{"formula": "RuO2", "sg": "Pa-3", "case": "Si substituting for O, 3.12% Si", "xc": "PBEsol", "density of states within about 0.4 eV of the Fermi energy [states/eV per atom]": 0.536}